Calculated properties

Nb6WAl (space group No. 65) by TM => electronic density of states near the Fermi level (within about 0.2 eV) 0.795 states/eV per atom